[PBEsol] MgZn3O4 [Pm], neutral v(O) center (site 4 of 4), pure-element reservoirs, 32-atom supercell: formation energy = 4.25 eV
[LDA] Cd3ZnS4 [P-43m], neutral v(Cd) center, pure-element reservoirs, 32-atom supercell (remark: doubtful: it includes the strain energy of another functional's geometry): formation energy = 4.28 eV
[PET-MAD-S 1.6 (machine-learned potential)] Hf6AlSiC4 [P-6m2], neutral Si interstitial, 36-atom cell, from the pure elements: formation energy = -0.35 eV
[revPBE+D3(BJ)] SnOS [P2_13], neutral Cu(i) center, pure-element reservoirs, 24-atom supercell (remark: doubtful: it includes the strain energy of another functional's geometry): formation energy = 1.61 eV
[PBEsol] InGaO3 [Cm], neutral Cu(i) center, pure-element reservoirs, 30-atom supercell: formation energy = 2.32 eV
[PBEsol] orthorhombic LiMgN, neutral v(Mg) center, pure-element reservoirs, 24-atom supercell: formation energy = 3.93 eV
[PBE] Si3C [P-4m2], neutral Si(i) center, Si-rich environment, 32 atoms per supercell: formation energy = 1.89 eV
[PBEsol] perovskite KMgF3 [Pm-3m], neutral v(F) center, pure-element reservoirs, 35-atom supercell: formation energy = 6.79 eV
[PET-OMAD-S (machine-learned potential)] FeB-type TiSi [Pnma], neutral Ti vacancy, 32-atom cell, Ti-rich: formation energy = 3.20 eV
[PET-OMAD-S (machine-learned potential)] Sc3InGa2N6 [Cm], neutral In(Sc) center (site 2 of 3), pure-element reservoirs, 24-atom supercell: formation energy = 4.75 eV
[optB88-vdW] magnesite (MgCO3) [R-3c], neutral O vacancy, 30-atom cell, from the pure elements (remark: doubtful: it includes the strain energy of another functional's geometry): formation energy = 5.15 eV
[SevenNet-l3i5 (machine-learned potential)] ZrHf3O8 [P2/m], neutral v(O) center (site 2 of 4), pure-element reservoirs, 24-atom supercell: formation energy = 6.96 eV